{"formula": "a-SiO2 with OH coverage of 4.1 nm⁻²", "case": "surface O atom (bonded to Si; accepting an H bond from N, accepting an H bond from O; 0.1 Å below the adsorbate-free surface's top heavy atom) beside reacted tBuNH2 (turned into C4H12N (with H from the slab, with no bond to the surface)), surface coverage 0.69 nm⁻²", "xc": "r2SCAN ΔSCF on r2SCAN+rVV10 geometries", "remark": "its lab check passed, but had no case like this; one small patch, and a learned potential made the glass; the surface is metastable, as it has a lower form; other products may be lower", "core-level O 1s binding energy (from the vacuum level of the adsorbate-free surface, calibrated to one measured line) [eV]": 536.20, "core-level O 1s binding-energy shift (relative to the substrate's own line) [eV]": -2.01, "initial-state part of the O 1s shift (relative to the substrate's own line) [eV]": -1.75, "final-state (screening) part of the O 1s shift (relative to the substrate's own line) [eV]": -0.26}
{"formula": "the aqueous oxidation of the Ge-H bond of Ge(SiH3)F2-H (a cluster model of SiGe) by peracetic acid", "case": "3 further explicit waters, etchant at 1 mol/L, multistep oxidation", "xc": "r2SCAN-D4/SMD//B3LYP-D4", "remark": "this method missed its lab check; ωB97M-V's barriers for Ge and SiGe are far above those from measured etch rates", "Gibbs energy barrier at 25 °C (largest rise from the reactants or any minimum reached first) [kJ/mol]": 79.6, "log10 of the Eyring rate per bond in s⁻¹ (25 °C, 1 mol/L of etchant)": -1.2}